Computed values

compound  symmetry  system  functional  remark  top optical phonon [cm⁻¹]
Ag$_{2}$CuPS$_{4}$  I$\bar{4}$  -  DFT-r2SCAN  without LO-TO splitting  479
Pb$_{3}$CdSSe$_{3}$  Imm2  (001)-plane biaxial strain: -0.5%  rVV10  without LO-TO splitting  200